DFT results

| Compound | Space group | Functional | Result |
|---|---|---|---|
| OSZr6 | R-3 | r2SCAN meta-GGA | average net Bader charge per Zr atom 0.57 e; average net Bader charge per O atom -1.52 e; average net Bader charge per S atom -1.90 e |
| barium rhodium germanide BaRhGe | P2_1/c | r2SCAN meta-GGA | average net Bader charge per Ba atom 1.26 e; average net Bader charge per Rh atom -0.93 e; average net Bader charge per Ge atom -0.33 e |
| cesium magnesium telluride Cs2MgTe2 | Ibam | r2SCAN+rVV10 | average net Bader charge per Cs atom 0.76 e; average net Bader charge per Mg atom 1.59 e; average net Bader charge per Te atom -1.56 e |
| KBaHI2 | P4/nmm | r2SCAN+rVV10 | average net Bader charge per K atom 0.81 e; average net Bader charge per Ba atom 1.48 e; average net Bader charge per H atom -0.71 e; average net Bader charge per I atom -0.79 e |